Simulation summary

- InScGe2O7 (C2/m): r²SCAN median optical excitation energy 9.583 eV
- CdPb3SSe3 (Amm2), atomic ordering with Amm2 symmetry: GGA-PBEsol median optical excitation energy 2.514 eV
- Zr2HfS2Se4 (P3m1), -1.5% biaxial strain parallel to (0001): HSE06+BSE median optical excitation energy 2.707 eV
- rubidium scandium gallium fluoride (RbScGaF7) (Immm): r²SCAN median optical excitation energy 14.06 eV, energy relative to the ordered Amm2 structure -13.27 meV atom⁻¹
- NiAs-type barium oxide, -0.8% biaxial strain parallel to (11-20): r²SCAN median optical excitation energy 8.091 eV, total energy per atom referenced to zero strain 1.280 meV atom⁻¹, mean in-plane stress (negative in compression) -1.069 GPa
- lead magnesium chloride (PbMg2Cl6) (P-31m): LAK median optical excitation energy 9.937 eV
- cesium rubidium cadmium fluoride (CsRb2CdF5) (Immm): r²SCAN median optical excitation energy 14.74 eV
- CaIrO3-type magnesium metasilicate, -2% biaxial strain parallel to (001): r²SCAN median optical excitation energy 14.87 eV, total energy per atom referenced to zero strain 12.14 meV atom⁻¹, mean in-plane stress (negative in compression) -11.90 GPa
- yttrium copper oxide (YCuO3) (Pbcm): HSE06 (remark: doubtful: the result may have an error that comes from the set-up or the analysis) median optical excitation energy 5.275 eV
- Cu2InAlSSe3 (P1): r²SCAN median optical excitation energy 4.913 eV
- LaScAl2O6 (P-3m1): GGA-PBEsol median optical excitation energy 8.723 eV
- B3 magnesium selenide, -1.5% biaxial strain parallel to (001): GGA-PBEsol median optical excitation energy 5.929 eV, total energy per atom referenced to zero strain 1.693 meV atom⁻¹, mean in-plane stress (negative in compression) -0.654 GPa